Calculated properties

formula, symmetry, theory, result
MgNiRh2, P4/mmm, r²SCAN, interband imaginary permittivity ε″ at 3 eV 11; interband imaginary permittivity ε″ at 5 eV 4.5
Ru2BaSb2, No. 139, r2SCAN+rVV10, interband imaginary permittivity ε″ at 0.5 eV 19; interband imaginary permittivity ε″ at 0.75 eV 14; interband imaginary permittivity ε″ at 1 eV 18; interband imaginary permittivity ε″ at 1.25 eV 25; interband imaginary permittivity ε″ at 1.5 eV 16; interband imaginary permittivity ε″ at 2 eV 16
ZnCu2, No. 141, r²SCAN, interband imaginary permittivity ε″ at 0.5 eV 52; interband imaginary permittivity ε″ at 0.75 eV 13; interband imaginary permittivity ε″ at 1 eV 6.1; interband imaginary permittivity ε″ at 1.25 eV 3.8; interband imaginary permittivity ε″ at 1.5 eV 3.2; interband imaginary permittivity ε″ at 2 eV 1.9
La3RhSn5, P-62m, r²SCAN, interband imaginary permittivity ε″ at 3 eV 16; interband imaginary permittivity ε″ at 5 eV 7.2
In2AgIr2La5, No. 127, r²SCAN, interband imaginary permittivity ε″ at 0.5 eV 91; interband imaginary permittivity ε″ at 0.75 eV 53; interband imaginary permittivity ε″ at 1 eV 37; interband imaginary permittivity ε″ at 1.25 eV 28; interband imaginary permittivity ε″ at 1.5 eV 26; interband imaginary permittivity ε″ at 2 eV 16
Ga4Ca5, No. 12, r²SCAN, interband imaginary permittivity ε″ at 3 eV 5.9; interband imaginary permittivity ε″ at 5 eV 5.6
BiCa2Sb2, No. 127, r2SCAN+rVV10, interband imaginary permittivity ε″ at 3 eV 8.8; interband imaginary permittivity ε″ at 5 eV 7.2
Y2NiSb2, P63/mmc, r²SCAN, interband imaginary permittivity ε″ at 0.5 eV 3.7; interband imaginary permittivity ε″ at 0.75 eV 15; interband imaginary permittivity ε″ at 1 eV 20; interband imaginary permittivity ε″ at 1.25 eV 29; interband imaginary permittivity ε″ at 1.5 eV 12; interband imaginary permittivity ε″ at 2 eV 16
Ti3InSe6, No. 148, r2SCAN+rVV10, interband imaginary permittivity ε″ at 0.5 eV 7.8; interband imaginary permittivity ε″ at 0.75 eV 9.9; interband imaginary permittivity ε″ at 1 eV 11; interband imaginary permittivity ε″ at 1.25 eV 12; interband imaginary permittivity ε″ at 1.5 eV 13; interband imaginary permittivity ε″ at 2 eV 6.0
CaPt5Sb2, Immm, r²SCAN, interband imaginary permittivity ε″ at 3 eV 9.1; interband imaginary permittivity ε″ at 5 eV 7.3
Er5S7, No. 12, r²SCAN, interband imaginary permittivity ε″ at 0.5 eV 1.3; interband imaginary permittivity ε″ at 0.75 eV 3.7; interband imaginary permittivity ε″ at 1 eV 4.4; interband imaginary permittivity ε″ at 1.25 eV 3.3; interband imaginary permittivity ε″ at 1.5 eV 2.9; interband imaginary permittivity ε″ at 2 eV 1.3
In5Ca3Br12, No. 189, r2SCAN+rVV10, interband imaginary permittivity ε″ at 3 eV 0.96; interband imaginary permittivity ε″ at 5 eV 4.3
InSc6P2S3, No. 12, r²SCAN, interband imaginary permittivity ε″ at 3 eV 6.6; interband imaginary permittivity ε″ at 5 eV 7.5
TaNi9Si2, P4/mmm, r²SCAN, interband imaginary permittivity ε″ at 3 eV 16; interband imaginary permittivity ε″ at 5 eV 8.4
Zn5Au6Ag, No. 65, r²SCAN, interband imaginary permittivity ε″ at 3 eV 8.1; interband imaginary permittivity ε″ at 5 eV 3.9
Cu3Ba2LiSb4, No. 115, r²SCAN, interband imaginary permittivity ε″ at 3 eV 14; interband imaginary permittivity ε″ at 5 eV 7.0